{"formula": "L12 TiPt3", "sg": "Pm-3m", "case": "Co substituting for Ti, 1 in 8", "xc": "MACE-MPA-0 (machine-learned potential)", "substitution energy [eV]": 2.9}
{"formula": "Sc6Al2CO", "sg": "Fm-3m", "case": "silicon atom occupying an aluminum lattice site, 1 in 8", "xc": "hybrid DFT (HSE06)", "substitution energy [eV]": -0.1}
{"formula": "stannite copper zinc germanium sulfide", "sg": "I-42m", "case": "boron atom occupying a zinc lattice site, 1 in 4", "xc": "PET-MAD-S 1.6 (machine-learned potential)", "substitution energy [eV]": 2.4}
{"formula": "InGa2AlAs4", "sg": "Pm", "case": "Hg substituting for Ga (site 2 of 2), 1 in 8", "xc": "optB88-vdW", "remark": "doubtful: it includes the strain energy of another functional's geometry", "substitution energy [eV]": 1.6}
{"formula": "niobium diselenide", "sg": "P6_3/mmc", "case": "indium atom occupying a niobium lattice site (site 2 of 2), 1 in 12", "xc": "HSE06+D3(BJ)", "remark": "doubtful: it includes the strain energy of another functional's geometry", "substitution energy [eV]": 3.5}
{"formula": "B11 TiAu", "sg": "P4/nmm", "case": "ruthenium atom occupying a titanium lattice site, 1 in 16", "xc": "DFT (r2SCAN)", "substitution energy [eV]": 1.1}
{"formula": "La-123", "sg": "P4mm", "case": "chlorine atom occupying an oxygen lattice site (site 3 of 4), 1 in 28", "xc": "optB88-vdW", "remark": "doubtful: it includes the strain energy of another functional's geometry", "substitution energy [eV]": 1.6}
{"formula": "Hf2Pt2Se5Te3", "sg": "Pm", "case": "Sb substituting for Se (site 3 of 5), 1 in 10", "xc": "r2SCAN+D3(BJ)", "substitution energy [eV]": 1.8}